Computed values

crystal, case, method, remark, isotropic O-17 hyperfine coupling of the atom with the most spin (charge state +1) [MHz]
V_O + 2 F near the a-HfO2/a-SiO2 interface, "a-HfO2 side of interface 1, d = 2.7 Å", DFT-HSE06, one site in one model; this method missed its lab check, -57.9